With r²SCAN, we obtain for LiCu intermetallic (space group No. 123) a total magnetic moment per atom of 0.00 μB per atom.
Calculations on calcite-type gallium borate with HSE06 yield a total magnetic moment per atom of 0.00 μB per atom.
Calculations on Li7TaO4F4 (space group I4/mmm) with r²SCAN yield a total magnetic moment per atom of 0.00 μB per atom.
Calculations on rubidium calcium tungsten oxide (Rb2Ca2W3O12) (space group No. 198) with r²SCAN yield a total magnetic moment per atom of 0.00 μB per atom.
Calculations on Ag5(PO4)Te (space group No. 129) with HSE06 yield a total magnetic moment per atom of 0.00 μB per atom.
Calculations on sodium zinc tin selenide (Na2ZnSnSe4) (space group No. 5) with r2SCAN+rVV10 yield a total magnetic moment per atom of 0.00 μB per atom.
Calculations on Y3C4Br2 (space group No. 12) with r2SCAN+rVV10 yield a total magnetic moment per atom of 0.00 μB per atom.
Calculations on CsPd5AuI2 (space group P4/mmm) with r²SCAN yield a total magnetic moment per atom of 0.00 μB per atom.
With r2SCAN+rVV10, we obtain for BaPb2P2 (space group P63/mmc) a total magnetic moment per atom of 0.00 μB per atom.
With r²SCAN, we obtain for ThAu2In intermetallic (space group No. 225) a total magnetic moment per atom of 0.00 μB per atom.
Calculations on As2O3 (arsenic(III) oxide) (space group No. 9) with r2SCAN+rVV10 yield a total magnetic moment per atom of 0.00 μB per atom.
Calculations on Sn6SiO8 (space group F-43m) with HSE06 yield a total magnetic moment per atom of 0.00 μB per atom.
Calculations on AcH3 (actinium trihydride) (space group No. 225) with r²SCAN yield a total magnetic moment per atom of 0.00 μB per atom.
Calculations on zirconium titanium oxide (ZrTi2O6) (space group No. 122) with r²SCAN yield a total magnetic moment per atom of 0.00 μB per atom.
Calculations on KHgSbSe3 (space group No. 198) with r2SCAN+rVV10 yield a total magnetic moment per atom of 0.00 μB per atom.
With r²SCAN, we obtain for YBi2O4I (space group No. 123) a total magnetic moment per atom of 0.00 μB per atom.
Calculations on Ca3Bi2Si3O12 (space group No. 230) with r²SCAN yield a total magnetic moment per atom of 0.00 μB per atom.
With r²SCAN, we obtain for calcium zirconium titanium oxide (Ca4ZrTi3O12) (space group No. 146) a total magnetic moment per atom of 0.00 μB per atom.
Calculations on calcium nickel iridium nitride (Ca2NiIrN2) (space group No. 136) with r2SCAN+rVV10 yield a total magnetic moment per atom of 0.00 μB per atom.
With r²SCAN, we obtain for KTl4F5 (space group I4/m) a total magnetic moment per atom of 0.00 μB per atom.
Calculations on PbGeO3 (lead metagermanate) (space group No. 99) with HSE06 yield a total magnetic moment per atom of 0.00 μB per atom.
Calculations on RaAsS3 (space group No. 12) with r2SCAN+rVV10 yield a total magnetic moment per atom of 0.00 μB per atom.
Calculations on Zr(HPO4)2 (space group I41cd) with r²SCAN yield a total magnetic moment per atom of 0.00 μB per atom.
With PBEsol, we obtain for antiperovskite Ca3BiN a total magnetic moment per atom of 0.00 μB per atom.